r²SCAN+rVV10 with HSE06 band edges predicts that monolayer ZrNCl stacked on monolayer BiClTe has a band offset CBM(top layer) − CBM(bottom layer) of -0.002 eV.